Crystal & Symmetry & Case & Theory & Remark & Result \\
\hline
Sb substituting for Si at the coincidence interface of C54 TiSi2(001) with Si-terminated 3C-SiC(111) & - & substituting on the most compressed Si site, one solute atom per 0.59 nm², matched at 3:7 surface cells, rotated by 10.7°, SiC strained by 1.6% and 1%, with a the shortest axis and c the longest & r2SCAN meta-GGA & not checked against measurements; an idealized interface, with no sites tried inside the SiC & segregation energy E$_{seg}$ (zero: solute substituting in bulk TiSi$_{2}$, negative: bound) 0.26 eV \\
InGaZnO$_{4}$ in a low-density amorphous state at 4.75 g/cm³ & - & In atom (neighbours O at 2.09, 2.14 and 2.31 Å; nearest metal Ga at 3.15 Å; 3.17 Å from the defect) with the most spin in its sphere at an O vacancy holding one H (charge 0; as H on metal; the missing O was bonded to 2 In and 1 Ga; nearest metals Ga at 1.6 Å, In at 2.3 Å, In at 3.2 Å, Ga at 3.3 Å and In at 3.6 Å) & HSE06 on r2SCAN geometries & a learned potential made the glass; this form is never the stable one in HSE06 & site-projected s spin magnetisation (PAW sphere) 0.281 electrons; on-site p spin magnetisation within the PAW radius 0.059 electrons; d spin density integrated over the atom's PAW sphere 0.006 electrons \\
bare GaAs(110) & - & surface Ga atom (bonded to 3 As, and to N of the adsorbate; 0.2 Å below the adsorbate-free surface's top heavy atom) beside intact adsorbed SiMe3(NMe2), coverage 0.74 per nm² & HSE06 ΔSCF on r2SCAN+rVV10 geometries & its lab check passed, but had no case like this & Ga 2p3/2 core-level shift with respect to the substrate line 0.13 eV \\
gaseous [LiF]2 & - & name: lithium fluoride dimer & binary-encounter-Bethe (BEB) theory on Hartree-Fock orbitals with an ωB97M-V threshold & not checked against measurements; its ionization threshold is unsure & peak total electron-impact ionisation cross-section 4.93 Å²; electron energy at the peak of the ionisation cross section 102 eV \\
α-cristobalite SiO$_{2}$(101) with 4.9 Q3 silanols (single Si-OH) per nm² & - & reaction O-Ta(NMe2)4* + H → O-Ta(NMe2)3* + HNMe2 (ligand's removal by a hydrogen atom; following O-H* + Ta(NMe2)5 → O-Ta(NMe2)4* + HNMe2; the grafted Ta is bonded to one O of the surface), slab model with a 1.63 nm² lateral cell & HSE06-D3(BJ)//r2SCAN+rVV10 & not checked against measurements; an electron probably moves on adsorption; the surface has already gained unpaired spins & activation energy from the adsorbed state 0.28 eV \\
La4CoCd & F-43m & r2SCAN structure & r2SCAN + spin-orbit coupling + Boltzmann transport with a constant mean free path & the same calculation in r2SCAN missed its lab check & weak-field ordinary Hall coefficient at 295 K -10.3 ×10⁻¹⁰ m³/C \\
TaN(100) (cubic, clean, distorted) & - & F atom (bonded to Mo; 3.4 Å above the adsorbate-free surface's top heavy atom) of intact adsorbed MoF6, adsorbate coverage of 0.65 per nm² & r2SCAN ΔSCF on r2SCAN+rVV10 geometries & not checked against measurements; the thin slab distorts; the surface is metastable, as it has a lower form; the slab is probably too thin, so it may be 0.4 eV off; at best metastable, as a reacted form is lower & F 1s XPS chemical shift referenced to F bonded to Mo in the free MoF$_{6}$ molecule after addition of the adsorbate-free surface's work function -7.13 eV; initial-state term of ΔE$_{B}$(F 1s) relative to F attached to Mo in MoF$_{6}$ gas, after adding the work function Φ of the adsorbate-free surface -4.81 eV; final-state effect on the F 1s core-electron binding energy shift from F bonded to Mo in gaseous MoF$_{6}$, with energy scales aligned by adding the adsorbate-free surface's work function -2.32 eV \\
the gas-phase dissociation SeOF2 → SeOF + F & - & - & ωB97M-V//ωB97X-D3(BJ) & not checked against measurements & ΔE$_{diss}$(0 K) 3.68 eV \\
orthorhombic LuCoC$_{2}$ & Amm2, orthorhombic & r2SCAN-optimized geometry with lattice parameters a < b < c & r2SCAN + spin-orbit coupling & - & mean Fermi velocity v$_{F}$ 2.96 ×10⁵ m/s \\
bare monoclinic HfO2(001) & - & ordered monolayer of the thiol C11H24OS (R-SH → RS* + H*, R = 11-hydroxyundecyl, H* on a surface anion), 2.53 molecules per nm², 2 per cell & r2SCAN+rVV10 on rev-vdW-DF2 geometries & not checked against measurements; includes a rearrangement of the surface & grafting energy per molecule from the vapour onto the ungrafted surface (favourable when negative) -2.69 eV \\
(0001) surface of β-Si$_{3}$N$_{4}$ covered with 6.0 F/nm² and 6.0 NH/nm² & - & ligand transfer F* + Al(CH3)3 → CH3* + AlF(CH3)2, which hands CH3 to a top Si atom (originally bonded to 3 N and 1 F), periodic surface cell, 1.50 nm² in area & r2SCAN+rVV10 & - & net Bader charge on the reacting Si atom at the saddle point 3.16 e; net Bader charge on the reacting F atom at the saddle point -0.94 e; net Bader charge on the reacting Al atom at the saddle point 2.43 e; net Bader charge on the reacting C atom at the saddle point -0.75 e \\
monoclinic HfO2(001) on amorphous SiO2 & - & O atom (bonded to 2 Si at 1.62 to 1.64 Å with an angle of 135°; 5.5 Å from the defect's centre; 3.7 Å into the amorphous SiO2 from the interface) at an O vacancy (charge -1; spin moment 1 μB; 0.5 Å into the monoclinic HfO2 from the interface) in a stack & r2SCAN ΔSCF on HSE06 geometries & atoms' shifts narrowly missed their lab check; one small model of the interface; the mean of any spin-split line; includes this model's interface dipole & O 1s core-electron binding energy (CEBE) minus its mean inside the monoclinic HfO$_{2}$ without the defect 1.35 eV \\
Ag_i in amorphous Ti$_{42}$C$_{17}$N$_{41}$ & - & relaxed from the largest voids, site-averaged & r2SCAN meta-GGA & not checked against measurements; a learned potential made the glass; the glass settled further at some sites & solution energy relative to bulk Ag 1.47 eV \\
breakup of surface-bound CH$_{2}$CCHC into an adsorbed CH$_{2}$CCC fragment and one hydrogen adatom on the scandium/silicon-terminated (010) face of ScSi (c the shortest axis, b the longest) & - & - & optB88-vdW//rev-vdW-DF2 & not checked against measurements & reaction energy for separately adsorbed reactants and products 0.20 eV \\
Au substitutional at the Se site of freestanding single-layer 1T-PtSe$_{2}$ & - & - & dielectric-dependent range-separated hybrid r2SCAN & such values missed their lab check & ε(0/1+) − E$_{v}$ 1.30 eV; E$_{c}$ − ε(0/1+) 1.17 eV; defect level ε(+1/0) with respect to the vacuum level -5.14 eV; ε(1-/0) − E$_{v}$ 2.03 eV; E$_{c}$ − ε(1-/0) 0.44 eV; defect level ε(0/-1) with respect to the vacuum level -4.41 eV \\
electron-attachment-induced fragmentation of vapor-phase PClBr$_{2}$ into PBr$_{2}$⁻ and neutral Cl & - & - & PBE0-D3(BJ)//ωB97X-D3(BJ) & not checked against measurements & minimum energy thermochemically required for the reaction at 0 K 1.49 eV \\
electron ionization of gaseous NbO(NH$_{2}$)$_{2}$ with neutral loss of NbO(NH$_{2}$) to leave NH$_{2}$⁺ and 2 free electrons & - & - & r2SCAN-D4//ωB97X-D3(BJ) & not checked against measurements & minimum energy thermochemically required for the reaction at 0 K 15.48 eV \\
gaseous WHF⁻ & - & quartet, anion of: fluorohydridotungsten & ωB97X-D3(BJ) & a ground state's spin is unsure & zero-point energy correction 0.164 eV \\
aqueous cleavage of the Si-H bond of Si(SiH3)(CH3)(OH)-H (a cluster model of silicon with carbon) by water & - & model with 3 extra explicit waters, reacting associatively in pure water & ωB97M-V/SMD//B3LYP-D4 & this method missed its lab check & Gibbs free energy of the reactant complex relative to the separated reactants at 25 °C 14.1 kJ/mol; free energy of the adduct intermediate relative to the isolated reactants at 25 °C 113.0 kJ/mol; G$_{rel}$ of TS2 (Si-H scission, 2 H transfers, T = 25 °C, isolated reactants as zero) 120.1 kJ/mol; ΔG$_{PC}$ relative to isolated reactants (T = 25 °C) -71.6 kJ/mol \\
AlN(0001) with θ(NH$_{2}$) = 0.75 and θ(NH$_{3}$) = 0.25 per top-layer Al atom & - & reaction N-H* + Ru(chd)(CO)3 → N-Ru(CO)3(chd·H)* (with further changes of bonds; Ru(chd)(CO)3 = tricarbonyl(1,3-cyclohexadiene)ruthenium), 1.00 nm² surface unit cell, gas-phase pressure of 10 Pa & transition-state theory on HSE06-D3(BJ)//r2SCAN+rVV10 & r2SCAN+rVV10 missed its lab check on sticking probabilities; the polar slab has an unscreened field; with estimated vibrations & log10 k$_{fwd}$ (k$_{fwd}$ in s⁻¹, adsorbed reactant) at 250 °C -12.4 \\
gaseous Ru(allyl)Br & - & name: (allyl)bromoruthenium & ωB97X-D3(BJ) & - & shortest central atom–ligand distance d(Ru–C) 2.096 Å; longest Ru–C distance from the central atom to a ligand 2.104 Å; Ru–Br interatomic distance 2.413 Å; Br-Ru-allyl angle 170 degrees \\
non-crystalline Ta$_{2}$O$_{5}$ with 4.7 surface OH groups per square nanometer & - & reaction O-H* + RuCpEt(CO)2 → O-Ru(C5H5)(CO)2* + C2H6 (RuCpEt(CO)2 = dicarbonyl(cyclopentadienyl)(ethyl)ruthenium), 1.27 nm² of surface per supercell & optB88-vdW//r2SCAN+rVV10 & not checked against measurements; one patch of a glass that a learned potential made; the slab has a lower form & E(adsorbed products) − E(separated reactants) -1.71 eV; reaction energy including product desorption, relative to the separated reactants -1.40 eV; reaction energy from the separated reactants to the separated products, with the surface annealed -1.52 eV; ΔE$_{des}$ (gaseous product) 0.32 eV \\
TiF$_{4}$ on Si-terminated C54-TiSi$_{2}$(111) & - & - & optB88-vdW//rev-vdW-DF2 & the same calculation in rev-vdW-DF2 missed its lab check on binding energies & harmonic Gibbs free energy of adsorption at 10 Pa and 200 °C 0.78 eV; harmonic Gibbs free energy of adsorption at 10 Pa and 300 °C 0.99 eV; harmonic Gibbs free energy of adsorption at 10 Pa and 400 °C 1.20 eV \\
amorphous SiCN:H dielectric whose H atomic fraction is 39% (represented by Si$_{36}$N$_{22}$C$_{28}$H$_{54}$) & - & one CO2 molecule, lowest-energy solute site in one amorphous cell, centred 2.84 Å from the nearest atom of the solute-free host, minimum solute–host separation r(O–H) = 2.66 Å & r2SCAN on r2SCAN+rVV10 geometries & not checked against measurements; the glass is a bond-switching model; for the intact gas, which may also react with the glass & E$_{sol}$ (vs. free gas, < 0 if bound) -0.18 eV \\
Si-O bond-breaking step for hydridosilsesquioxane (cluster model SiH$_{2}$(OH)-OSiH$_{3}$) reacting with OH⁻ in water & - & 3 additional explicit H₂O, etchant at 1 mol L⁻¹, associative reaction path & LC-ωPBE-D3(BJ)/SMD//B3LYP-D4 & this method missed its lab check & Δ‡G at 25 °C (greatest increase from the reactants or any preceding local minimum) 49.8 kJ/mol; log10 of the per-bond transition state theory rate in s⁻¹ at 25 °C in 1 M etchant 4.1 \\
amorphous InGaZnO_x (In/Ga/Zn molar ratio 4/1/1) & - & O atom (bonded to 3 In and 1 Zn; 3.28 Å from the defect) at an O vacancy holding one H (charge +1; as H on metal; the missing O was bonded to 2 In, 1 Ga and 1 Zn; nearest metals In at 2.1 Å, Ga at 2.1 Å, In at 2.2 Å, Zn at 2.4 Å and Zn at 3.4 Å) & r2SCAN meta-GGA & such values missed their lab check; a learned potential made the glass & ¹⁷O quadrupolar coupling constant C_Q 2.07 MHz; asymmetry parameter η of the electric field gradient tensor 0.31 \\
loss of one H atom from adsorbed SiH$_{4}$ to the Rh(111) surface, leaving SiH$_{3}$* and H*, at a chlorine precoverage of 4.0 atoms per nm² & - & slab area 1.01 × 10⁻¹⁴ cm² per cell & optB88-vdW//rev-vdW-DF2 & the same calculation in rev-vdW-DF2 missed its lab check on clean surfaces' barriers; an adsorbed state may be short-lived; no saddle was found on the path; further bonds break past the saddle & maximum energy along the proposed path relative to the separately adsorbed products 1.53 eV \\
amorphous InGaZnO_x (In/Ga/Zn molar ratio 1/1/4) & - & Ga atom (neighbours O at 1.83, 1.86 and 1.92 Å; H at 1.56 Å; nearest metal Zn at 2.85 Å; 1.56 Å from the defect) at interstitial H (charge -1; as H on metal; nearest metals Ga at 1.6 Å, Zn at 2.6 Å, Zn at 2.9 Å, Zn at 3.0 Å and Zn at 3.0 Å) & r2SCAN meta-GGA & such values missed their lab check; a learned potential made the glass; usually not the lowest form at this charge & quadrupole interaction constant C_Q of the ⁷¹Ga nucleus 21.8 MHz; asymmetry parameter η of the electric field gradient tensor 0.67 \\
gas-phase dissociative ionization e⁻ + MoF5(SMe) → MoF4(SMe)⁺ + F + 2 e⁻ & - & - & PBE0-D3(BJ)//ωB97X-D3(BJ) & not checked against measurements & minimum energy thermochemically required for the reaction at 0 K 12.22 eV \\
ZrO$_{2}$:Sn (6.25 cat%) in the monoclinic P21/c phase & - & σ = 0, single SQS configuration, Zr$_{30}$Sn$_{2}$O$_{64}$ & r2SCAN+rVV10 & - & average Z*$_{Born}$(Sn) 4.61 e; average Z*$_{Born}$(Zr) 5.29 e; average Z*$_{Born}$(O) -2.62 e \\
dissociative ionization of gaseous BrNO into NO + Br⁺ + 2 e⁻ by electron impact & - & - & CCSD(T)//ωB97X-D3(BJ) & not checked against measurements & minimum energy thermochemically required for the reaction at 0 K 12.77 eV \\
amorphous InGaZnO_x (In/Ga/Zn molar ratio 1/1/2) & - & O atom (bonded to 1 In and 2 Ga at 1.82 to 2.27 Å), pristine, quenched model 5 & HSE06 on r2SCAN geometries & such values missed their lab check; a learned potential made the glass & ¹⁷O quadrupolar coupling constant C_Q 4.24 MHz \\